Computed values

Q: What does r2SCAN give for Sc4TeSe5 in C2?
A: The mean atomic volume is 25.3 A^3/atom.

Q: What does BLYP give for Mg6AuAg in I4/mmm?
A: The mean atomic volume is 21.2 A^3/atom.

Task: estimate the PBEsol result for Ba2ZnF6 in P-3m1.
Answer: mean atomic volume 14.2 A^3/atom

Task: estimate the r2SCAN result for Ba4Ca2HfO8 in I4/mmm.
Answer: mean atomic volume 19.1 A^3/atom